Formula, Symmetry, System, Method, Remark, Result
Ba6CuNi, "P-31c, #163", "Au_{Ni}, 1 in 4", r²SCAN, -, density of states within about 0.4 eV of the Fermi level 0.967 states/eV per atom
Cu5NiV2, "P-4m2, #115", -, GGA-PBEsol, -, density of states within about 0.4 eV of the Fermi level 0.776 states/eV per atom
Pd5Al3, Pbam, -, r²SCAN+SOC, -, density of states within about 0.4 eV of the Fermi level 0.321 states/eV per atom
ScPt2Ag, I4/mmm, "Ta substituting for Sc, 1 in 8", HSE, -, density of states within about 0.4 eV of the Fermi level 0.286 states/eV per atom
MgMnSn4, "Fmmm, #69", -, r²SCAN+rVV10, -, density of states within about 0.4 eV of the Fermi level 0.463 states/eV per atom; largest spin moment on one atom 3.624 μB
low-temperature orthorhombic CuLa2O4, -, -, GGA-PBEsol, -, density of states within about 0.4 eV of the Fermi level 0.153 states/eV per atom
BiIn2Pt9, "P4/mmm, #123", -, r²SCAN+SOC, -, density of states within about 0.4 eV of the Fermi level 0.455 states/eV per atom
PdSe6WZr, -, isolated sheet, HSE, -, density of states within about 0.4 eV of the Fermi level 0.170 states/eV per atom
Cu4Ga3La2Sn, "P-4m2, #115", "neutral Cu_{Ga} (4-fold site), 30-atom cell", HISS, -, density of states within about 0.4 eV of the Fermi level 0.410 states/eV per atom
Cu2GeS2Te2Zn, "Fmm2, #42", -, SOGGA, -, density of states within about 0.4 eV of the Fermi level 0.161 states/eV per atom
Rh2Sb, Pnma, -, N12, -, density of states within about 0.4 eV of the Fermi level 0.687 states/eV per atom
Sc2SbBi, P63/mmc, "P substituting for Sb, 25% P", SG4, -, density of states within about 0.4 eV of the Fermi level 0.350 states/eV per atom
LaO7Ti3, "P21/m, #11", "N_{O} (site 5 of 7), 1 in 28", GGA-PBEsol, -, density of states within about 0.4 eV of the Fermi level 0.208 states/eV per atom
AlCaPt2Sc, "I-4m2, #119", "neutral Al_{Ca}, 25-atom cell", HSE, -, density of states within about 0.4 eV of the Fermi level 0.405 states/eV per atom
TaIr, Pmma, "V substituting for Ir (site 1 of 2), 1 in 12", HSE03, -, density of states within about 0.4 eV of the Fermi level 0.655 states/eV per atom
Pt5S4Se3Te3, "P3m1, #156", "neutral Te_{i}, 45-atom cell", mBEEF, -, density of states within about 0.4 eV of the Fermi level 0.261 states/eV per atom
B4MoU, "Cmmm, #65", -, LDA, -, density of states within about 0.4 eV of the Fermi level 0.801 states/eV per atom; largest spin moment on one atom 0.000 μB
CuGa5, "I4/mcm, #140", "neutral v_{Ga} (10-fold site), 24-atom cell", GGA-PBEsol, doubtful, density of states within about 0.4 eV of the Fermi level 0.289 states/eV per atom
S5Se5Sn4V, "P3m1, #156", -, r²SCAN+D3(BJ), -, density of states within about 0.4 eV of the Fermi level 0.235 states/eV per atom; spin polarisation near the Fermi level 60.88 %; largest spin moment on one atom 1.637 μB
Se6SnTaTi, "P3m1, #156", -, r²SCAN, -, density of states within about 0.4 eV of the Fermi level 0.307 states/eV per atom
V2MoSi, Ama2, "neutral Mo vacancy, 32-atom cell", GGA-PBEsol, -, density of states within about 0.4 eV of the Fermi level 0.799 states/eV per atom
gray antimony (Sb), -, "Nb_{Sb}, 1 in 54", GGA-PBEsol, -, density of states within about 0.4 eV of the Fermi level 0.338 states/eV per atom
AlMo4NiRh2, "P4/mmm, #123", -, HSE, -, density of states within about 0.4 eV of the Fermi level 0.510 states/eV per atom
GaIr2Ti, "P4/mmm, #123", "neutral Ti_{Ir}, 32-atom cell", GGA-PBEsol, -, density of states within about 0.4 eV of the Fermi level 0.527 states/eV per atom
AlB2Mg2Rh5, "P4/mbm, #127", "N_{B}, 1 in 8", r²SCAN, -, density of states within about 0.4 eV of the Fermi level 0.251 states/eV per atom
CaLa4Te5, I4/m, -, GGA-PBEsol, -, density of states within about 0.4 eV of the Fermi level 0.601 states/eV per atom
InNZr2 MAX phase, -, "W_{Zr}, 25% W", r²SCAN+D3(BJ), -, density of states within about 0.4 eV of the Fermi level 0.447 states/eV per atom
AgHfZn14, "Amm2, #38", -, mTASK, -, density of states within about 0.4 eV of the Fermi level 0.255 states/eV per atom
Ag3Pd4Te, "I4/mmm, #139", -, MS-B86bl, -, density of states within about 0.4 eV of the Fermi level 0.451 states/eV per atom
Mo3S8Zr, "P-6m2, #187", "In_{Mo} (site 2 of 2), 1 in 9", rVV10, -, density of states within about 0.4 eV of the Fermi level 0.288 states/eV per atom
Nb4IrPd3Si4, Pm, "neutral Si vacancy (site 4 of 4), 24-atom cell", r²SCAN+SOC, -, density of states within about 0.4 eV of the Fermi level 0.501 states/eV per atom
CuGe4Zr2, "Cmcm, #63", -, GGA-PBEsol, -, density of states within about 0.4 eV of the Fermi level 0.300 states/eV per atom